- NiCs2H4 [I4/mmm, #139], (100)-oriented surface, 9.1 Å film: GGA-PBEsol electron affinity χ 1.88 eV
- Ag2TeI6 [P-31m, #162], 2D form, 1 layer: r²SCAN electron affinity χ 4.21 eV
- Al4GaAsSb4 [R3m, #160], (11-20)-oriented surface, 8.6 Å film: r²SCAN+D3(BJ) electron affinity χ 4.06 eV
- ZnSnSeTe [P63mc, #186], 2D form, 1 layer: r²SCAN (remark: doubtful) electron affinity χ 4.70 eV